r²SCAN with HSE06's shift run on amorphous SiN (atomic ratio Si:N = 45:55, 2.624 g/cc) (remark: a learned potential made the glass; this method failed a lab check: refractive index) finished: n(633 nm) = 2.111
r²SCAN with HSE06's shift run on amorphous zinc gallium indium zirconium oxide (Ga/(Zn+Ga+In+Zr) = 0.23, In/(Zn+Ga+In+Zr) = 0.19, Zr/(Zn+Ga+In+Zr) = 0.06) (remark: a learned potential made the glass) finished: n(633 nm) = 2.024
r²SCAN with HSE06's shift run on amorphous indium zinc silicon oxide (In0.82Zn0.13Si0.05O1.46) (remark: a learned potential made the glass) finished: n(633 nm) = 2.108
r²SCAN with HSE06's shift run on amorphous SiCN (atomic ratio Si:C:N = 63:29:8, 2.592 g/cc) (remark: a learned potential made the glass; this method failed a lab check: refractive index) finished: n(633 nm) = 3.380
r²SCAN with HSE06's shift run on amorphous Si-N-O (43 at.% N and 10 at.% O, balance Si, 2.877 g/cc) (remark: a learned potential made the glass; this method failed a lab check: refractive index) finished: n(633 nm) = 2.325
r²SCAN with HSE06's shift run on amorphous ITZO (Sn:Zn:In = 57:35:8) (remark: a learned potential made the glass) finished: n(633 nm) = 2.076
r²SCAN with HSE06's shift run on amorphous indium germanium silicon zinc oxide (Ge/(In+Ge+Si+Zn) = 0.22, Si/(In+Ge+Si+Zn) = 0.14, Zn/(In+Ge+Si+Zn) = 0.13) (remark: a learned potential made the glass) finished: n(633 nm) = 1.926
r²SCAN with HSE06's shift run on amorphous indium magnesium oxide (In0.88Mg0.12O1.44) (remark: a learned potential made the glass) finished: n(633 nm) = 2.117
r²SCAN with HSE06's shift run on amorphous indium tin hafnium oxide (Sn/(In+Sn+Hf) = 0.36, Hf/(In+Sn+Hf) = 0.05) (remark: a learned potential made the glass) finished: n(633 nm) = 2.110
r²SCAN with HSE06's shift run on amorphous zinc hafnium tin oxide (Hf/(Zn+Hf+Sn) = 0.14, Sn/(Zn+Hf+Sn) = 0.11) (remark: a learned potential made the glass) finished: n(633 nm) = 2.054
r²SCAN with HSE06's shift run on amorphous tin germanium indium oxide (Ge/(Sn+Ge+In) = 0.29, In/(Sn+Ge+In) = 0.15) (remark: a learned potential made the glass) finished: n(633 nm) = 1.993
r²SCAN with HSE06's shift run on amorphous zinc tin indium gallium oxide (Sn/(Zn+Sn+In+Ga) = 0.15, In/(Zn+Sn+In+Ga) = 0.13, Ga/(Zn+Sn+In+Ga) = 0.07) (remark: a learned potential made the glass) finished: n(633 nm) = 2.078
r²SCAN with HSE06's shift run on amorphous IZO (In:Zn = 65:35) (remark: a learned potential made the glass) finished: n(633 nm) = 2.165
r²SCAN with HSE06's shift run on amorphous gallium zirconium indium oxide (Zr/(Ga+Zr+In) = 0.19, In/(Ga+Zr+In) = 0.12) (remark: a learned potential made the glass) finished: n(633 nm) = 1.979
r²SCAN with HSE06's shift run on amorphous zinc gallium indium tin oxide (Ga/(Zn+Ga+In+Sn) = 0.18, In/(Zn+Ga+In+Sn) = 0.18, Sn/(Zn+Ga+In+Sn) = 0.11) (remark: a learned potential made the glass) finished: n(633 nm) = 2.048
r²SCAN with HSE06's shift run on amorphous gallium tin oxide (Ga0.78Sn0.22O1.61) (remark: a learned potential made the glass) finished: n(633 nm) = 1.939
r²SCAN with HSE06's shift run on amorphous IGZO (In:Ga:Zn = 72:18:10) (remark: a learned potential made the glass) finished: n(633 nm) = 2.104
r²SCAN with HSE06's shift run on amorphous SiMgLaON (21.5 at.% Si, 15.9 at.% Mg, 3.3 at.% La, 50.5 at.% O and 8.9 at.% N) (remark: a learned potential made the glass) finished: n(633 nm) = 1.696
r²SCAN with HSE06's shift run on amorphous gallium tin zinc oxide (Sn/(Ga+Sn+Zn) = 0.34, Zn/(Ga+Sn+Zn) = 0.08) (remark: a learned potential made the glass) finished: n(633 nm) = 1.975
r²SCAN with HSE06's shift run on amorphous In55Hf29Sn16 oxide (remark: a learned potential made the glass) finished: n(633 nm) = 2.070
r²SCAN with HSE06's shift run on amorphous IZO (Zn:In = 72:28) (remark: a learned potential made the glass) finished: n(633 nm) = 2.167
r²SCAN with HSE06's shift run on amorphous tin indium aluminum gallium oxide (In/(Sn+In+Al+Ga) = 0.27, Al/(Sn+In+Al+Ga) = 0.25, Ga/(Sn+In+Al+Ga) = 0.06) (remark: a learned potential made the glass) finished: n(633 nm) = 1.987
r²SCAN with HSE06's shift run on amorphous indium tin aluminum oxide (In0.85Sn0.08Al0.07O1.54) (remark: a learned potential made the glass) finished: n(633 nm) = 2.108
r²SCAN with HSE06's shift run on amorphous Si2C3 (2.815 g/cc) (remark: a learned potential made the glass; this method failed a lab check: refractive index) finished: n(633 nm) = 2.965
r²SCAN with HSE06's shift run on amorphous Si0.538C0.253N0.209:H (9 at.% H, 2.643 g/cc) (remark: a learned potential made the glass; this method failed a lab check: refractive index) finished: n(633 nm) = 2.674
r²SCAN with HSE06's shift run on amorphous ZTO (Zn:Sn = 68:32) (remark: a learned potential made the glass) finished: n(633 nm) = 2.100
r²SCAN with HSE06's shift run on amorphous Si-C-H-O (22 at.% C, 12 at.% H and 8 at.% O, balance Si, 2.474 g/cc) (remark: a learned potential made the glass; this method failed a lab check: refractive index) finished: n(633 nm) = 3.240
r²SCAN with HSE06's shift run on amorphous zinc gallium oxide (Zn0.8Ga0.2O1.1) (remark: a learned potential made the glass) finished: n(633 nm) = 2.019
r²SCAN with HSE06's shift run on amorphous bismuth hafnium tellurium oxide (Hf/(Bi+Hf+Te) = 0.31, Te/(Bi+Hf+Te) = 0.3) (remark: a learned potential made the glass) finished: n(633 nm) = 2.350
r²SCAN with HSE06's shift run on amorphous In52Sn36Ge12 oxide (remark: a learned potential made the glass) finished: n(633 nm) = 2.063
r²SCAN with HSE06's shift run on amorphous ITZO (In:Sn:Zn = 62:24:14) (remark: a learned potential made the glass) finished: n(633 nm) = 2.145
r²SCAN with HSE06's shift run on amorphous indium gallium zinc tin oxide (Ga/(In+Ga+Zn+Sn) = 0.29, Zn/(In+Ga+Zn+Sn) = 0.21, Sn/(In+Ga+Zn+Sn) = 0.17) (remark: a learned potential made the glass) finished: n(633 nm) = 2.037